Simulation summary

* rearranged form of amorphous SiO2 with F, one impact of a neutral 35 eV Ar atom, target at 0 K, bombarded at normal incidence, line of incidence 0.56 Å from F (1.4 Å below the surface) and 0.92 Å from Si (2.3 Å below), depth zero at the highest host atom, negative on the vacuum side: r²SCAN molecular dynamics (remark: one trajectory, not a mean; a learned potential made the glass) shortest projectile–atom distance in the 1 fs snapshot 3.25 angstrom, shortest projectile–atom distance in the 6 fs snapshot 2.61 angstrom, shortest projectile–atom distance in the 11 fs snapshot 2.00 angstrom, shortest projectile–atom distance in the 16.5 fs snapshot 1.54 angstrom, shortest projectile–atom distance in the 17.8 fs snapshot 1.52 angstrom, shortest projectile–atom distance in the 24.5 fs snapshot 1.86 angstrom